Calculations on an O atom (bonded to 1 In, 1 Ga and 1 Zn; 3.50 Å from the defect) at an O vacancy holding two H (charge 0; as two H on metals; the missing O was bonded to 4 In; nearest metals In at 2.1 Å, In at 2.3 Å, In at 2.3 Å, In at 2.5 Å and Zn at 3.5 Å) in amorphous InGaZnO4 of low density (5.53 g/cm³) with HSE06 on r2SCAN geometries (remark: such values missed their lab check; a learned potential made the glass; the structure isn't a minimum in HSE06) yield a C_Q(¹⁷O) of 5.95 MHz.